DFT results

At the r2SCAN+rVV10 level, tetragonal Fe8Ga in I4/mmm shows an enthalpy of formation of -0.05 eV per atom. At the DFT-HSE06 level, orthorhombic BaYAgSe3 in Cmcm shows an enthalpy of formation of -1.78 eV per atom. According to RPA@r2SCAN, hexagonal HfCuZn in P-6m2 (remark: doubtful: it includes the strain energy of another functional's geometry) has an enthalpy of formation of -0.14 eV per atom. At the PET-MAD-S 1.6 (machine-learned potential) level, orthorhombic Al5Ga in Cmmm shows an enthalpy of formation of 0.03 eV per atom. At the DFT-HSE06 level, Ag2HgSnS2Se2 in Fmm2 shows an enthalpy of formation of -0.33 eV per atom. At the DFT-PBEsol level, hexagonal Sc3Co in P6_3/mmc shows an enthalpy of formation of -0.01 eV per atom. According to OFR2, rhombohedral BaYB2O6 in R-3 has an enthalpy of formation of -2.76 eV per atom. According to DFT-r2SCAN, tetragonal Cd4SSe2Te in P4/mmm has an enthalpy of formation of -0.58 eV per atom. According to DFT-HSE06, tetragonal ZnMoPt6 in P4/mmm (remark: doubtful: it includes the strain energy of another functional's geometry) has an enthalpy of formation of -0.41 eV per atom. At the DFT-r2SCAN level, cubic Co6SiGe in Fm-3m shows an enthalpy of formation of -0.05 eV per atom. According to DFT-HSE06, monoclinic PtSnS2Se in C2/m (remark: doubtful: it includes the strain energy of another functional's geometry) has an enthalpy of formation of -0.43 eV per atom. According to PET-OMAD-S (machine-learned potential), hexagonal Ca3Mg3Zn2 in P-62m has an enthalpy of formation of -0.12 eV per atom.